pristine AlN(10-10), ordered monolayer of the amine C4H11N (R-NH2 → RNH2*, R = butyl), areal density 3.24 nm⁻², 1-molecule supercell by rev-vdW-DF2 (remark: this kind of calculation missed its lab check; such tilts were far too large; protons moved, so the layer isn't quite the equation's product) -> tilt angle of the tails relative to the surface normal 64 degrees
pristine Al(111), ordered monolayer of the phosphonic acid C11H25O4P (R-PO(OH)2 → RPO3H* + ½ H2, R = 11-hydroxyundecyl), areal density 4.84 nm⁻², 1-molecule supercell by rev-vdW-DF2 (remark: this kind of calculation missed its lab check; such tilts were far too large) -> tilt angle of the tails relative to the surface normal 35 degrees
α-quartz SiO2(0001) with 9.7 geminal silanols per nm², ordered monolayer of the silanetriol C11H27NO3Si (O-H* + R-Si(OH)3 → O-Si(OH)2R* + H2O, R = 11-aminoundecyl), 4.87 molecules per nm², 1 per cell by rev-vdW-DF2 (remark: this kind of calculation missed its lab check; such tilts were far too large; the silanes aren't cross-linked; includes a rearrangement of the surface) -> tilt angle of the tails relative to the surface normal 37 degrees
pristine NiAl(110), ordered monolayer of the phosphonic acid C12H27O3P (R-PO(OH)2 → RPO3H* + ½ H2, R = dodecyl), areal density 4.33 nm⁻², 1-molecule supercell by rev-vdW-DF2 (remark: this kind of calculation missed its lab check; such tilts were far too large) -> tilt angle of the tails relative to the surface normal 38 degrees
bare TiC(100), ordered monolayer of the phosphonic acid C4H11O3P (R-PO(OH)2 → RPO3H* + ½ H2, R = butyl), 3.57 molecules per nm², 1 per cell by rev-vdW-DF2 (remark: this kind of calculation missed its lab check; such tilts were far too large) -> tilt angle of the tails relative to the surface normal 63 degrees
hydroxylated wurtzite ZnO(0001), with 5.6 bridging OH per nm², ordered monolayer of the silanetriol C10H7F17O3Si (O-H* + R-Si(OH)3 → O-Si(OH)2R* + H2O, R = 1H,1H,2H,2H-perfluorodecyl), areal density 2.77 nm⁻², 1-molecule supercell by rev-vdW-DF2 (remark: this kind of calculation missed its lab check; the polar slab has an unscreened field; such tilts were far too large; the silanes aren't cross-linked; protons moved, so the layer isn't quite the equation's product; includes a rearrangement of the surface) -> tilt angle of the tails relative to the surface normal 46 degrees
bare Ni(111), ordered monolayer of the amine C4H11N (R-NH2 → RNH2*, R = butyl), 3.85 molecules per nm², 1 per cell by rev-vdW-DF2 (remark: this kind of calculation missed its lab check; such tilts were far too large) -> tilt angle of the tails relative to the surface normal 24 degrees
pristine Pt(111), ordered monolayer of the carboxylic acid C19H38O2 (R-COOH → RCOO* + ½ H2, R = octadecyl), areal density 5 nm⁻², 1-molecule supercell by rev-vdW-DF2 (remark: this kind of calculation missed its lab check; such tilts were far too large) -> tilt angle of the tails relative to the surface normal 33 degrees
bare Pd(111), ordered monolayer of the amine C8H19N (R-NH2 → RNH2*, R = octyl), 5.09 molecules per nm², 1 per cell by rev-vdW-DF2 (remark: this kind of calculation missed its lab check; r2SCAN+rVV10's magnetism here may be an artefact; such tilts were far too large) -> tilt angle of the tails relative to the surface normal 30 degrees
H-terminated Ge(111) (one H per surface Ge atom), ordered monolayer of the alkene C6H12 (Ge-H* + R-CH=CH2 → Ge-CH2CH2R*, R = butyl), areal density 3.61 nm⁻², 1-molecule supercell by rev-vdW-DF2 (remark: this kind of calculation missed its lab check; such tilts were far too large) -> tilt angle of the tails relative to the surface normal 51 degrees
pristine Au(111), ordered monolayer of the carboxylic acid C12H25NO2 (R-COOH → RCOO* + ½ H2, R = 11-aminoundecyl), areal density 4.58 nm⁻², 1-molecule supercell by rev-vdW-DF2 (remark: this kind of calculation missed its lab check; such tilts were far too large; without the herringbone reconstruction) -> tilt angle of the tails relative to the surface normal 38 degrees
pristine (1-102) face of the α polymorph of Al2O3, ordered monolayer of the amine C4H11N (R-NH2 → RNH2*, R = butyl), areal density 4.11 nm⁻², 1-molecule supercell by rev-vdW-DF2 (remark: this kind of calculation missed its lab check; such tilts were far too large) -> tilt angle of the tails relative to the surface normal 42 degrees
pristine Rh(111), ordered monolayer of the phosphonic acid C6H7O3P (R-PO(OH)2 → RPO3* + H2, R = phenyl), areal density 3.22 nm⁻², 1-molecule supercell by rev-vdW-DF2 (remark: this kind of calculation missed its lab check; such tilts were far too large) -> tilt angle of the tails relative to the surface normal 2 degrees
pristine Ta(110), ordered monolayer of the phosphonic acid C8H19O3P (R-PO(OH)2 → RPO3* + H2, R = octyl), areal density 4.35 nm⁻², 1-molecule supercell by rev-vdW-DF2 (remark: this kind of calculation missed its lab check; such tilts were far too large) -> tilt angle of the tails relative to the surface normal 36 degrees